DFT results

Within DFT (r2SCAN), solute Ru atoms in ZrSi₂ in Cmcm (rich limits set by the pure elements or spontaneous vacancies, ignoring other compounds) (remark: not checked against measurements) is found to have an equilibrium activation energy for diffusion by the interstitial mechanism, relative to its most stable site (Zr-rich limit) of 3.73 eV and an equilibrium activation energy for diffusion by the interstitial mechanism, relative to its most stable site (Si-rich limit) of 3.73 eV.